Calculated properties

Within DFT (PBEsol), FeIr3 (Pm-3m) ((111) plane strained biaxially by +0.75%) is found to have a computed band gap of 0.00 eV.